Ge<sub>5</sub>C [#119] by r2SCAN → ΔE<sub>f</sub> 0.40 eV per atom
Rb<sub>3</sub>As<sub>5</sub>O<sub>9</sub> [#157] by PBE → calculated lowest direct band-gap energy E<sub>dir</sub> 3.147 eV
α-quartz SiO2 [P3121], -1.5% biaxial strain in the (0001) plane, other dimensions held by PBE+D3(BJ) → electron band mass 0.49 m_0; vs experimental value: SiO2 (amorphous): electron mass 0.5 m_e (film, tunnelling effective mass, thermally grown thin oxide, Fowler-Nordheim tunnelling)
NiAl<sub>5</sub> [#12] by PBE → ΔE<sub>f</sub> -0.15 eV per atom
ordered Hf<sub>0.75</sub>Zr<sub>0.25</sub>O<sub>2</sub> [#25], on the lattice of Hf3TiO8 by LDA → electron band mass 1.16 m_0
SnHfO<sub>4</sub> [#65] by PBEsol → mean atomic volume 12.5 Å³/atom
HAuO2 [Pmn21], at 10 GPa by PBE → length of lattice vector a 3.532 Å, b-axis length 4.243 Å, cell length c 5.135 Å, density ρ 9.925 g/cm3, average nearest-neighbour interatomic distance 1.402 Å, average nearest-neighbor distance at the 6-coordinate Au site 2.175 Å
K<sub>2</sub>Ti<sub>4</sub>Mn<sub>2</sub>O<sub>13</sub> [#12] by r2SCAN → magnetic moment per atom 0.29 Bohr magnetons per atom
YScSi<sub>2</sub>O<sub>7</sub> [#5], +3.6% shear strain between [010] and [100] by LDA → calculated lowest direct band-gap energy E<sub>dir</sub> 4.954 eV
VWO<sub>5</sub> [#107] by MACE-MPA-0 (machine-learned potential) (remark: without LO-TO splitting) → highest-frequency Γ mode without LO–TO splitting 914 cm⁻¹
HfTa4C5 [R-3m] by PBEsol → mean atomic volume 11.2 Å³/atom
ordered InP<sub>0.25</sub>As<sub>0.5</sub>Sb<sub>0.25</sub> [#6], -3% uniaxial strain along [010], other dimensions held by LDA → energy difference ΔE with respect to the unstrained lattice 8.462 meV per atom, σ (uniaxial, tension positive) -3.234 GPa
La<sub>2</sub>FeAlO<sub>6</sub> [#123] by PET-OMat-S (machine-learned potential) → B<sub>0</sub> 151 GPa
YBi<sub>2</sub>O<sub>4</sub>Cl [#123], +1.5% biaxial strain in the (110) plane by r2SCAN → calculated lowest direct band-gap energy E<sub>dir</sub> 2.096 eV
SnWSeTe<sub>3</sub> [#156] by r2SCAN → density of states within about 0.2 eV of the Fermi energy 0.374 states/eV per atom
Mg3MnO4 [C2/m] by HSE06 → magnetic moment per atom 0.00 Bohr magnetons per atom
VSnSe<sub>4</sub> [#164] by PBEsol → magnetic moment per atom 0.19 Bohr magnetons per atom
hcp Co [P63/mmc] by PBE (remark: without LO-TO splitting) → highest-frequency Γ mode without LO–TO splitting 266 cm⁻¹
PbTl<sub>2</sub>GeTe<sub>2</sub>, two-dimensional (2D) nanosheet, +2.4% uniaxial strain along a shortest lattice vector by PBEsol (remark: doubtful) → density of states within about 0.2 eV of the Fermi energy 0.059 states/eV per atom
SiNiGe [#194] by LDA → mean atomic volume 13.3 Å³/atom
BaTaO<sub>3</sub> [#221], -1% biaxial strain in the (111) plane by LDA → density of states within about 0.2 eV of the Fermi energy 0.216 states/eV per atom, energy difference ΔE with respect to the unstrained lattice 2.767 meV per atom, mean in-plane stress σ<sub>∥</sub> (positive = tensile) -3.154 GPa
ordered PbS<sub>0.4</sub>Se<sub>0.4</sub>Te<sub>0.2</sub> [#38] by PW91 (remark: doubtful: it includes the strain energy of another functional's geometry) → ΔE<sub>f</sub> -0.49 eV per atom
Cr<sub>6</sub>SiAs [#200] by revPBE (remark: doubtful) → density of states within about 0.2 eV of the Fermi energy 0.733 states/eV per atom
ScAl<sub>3</sub>O<sub>6</sub> [#146] by PBEsol → electron band mass 2.39 m_0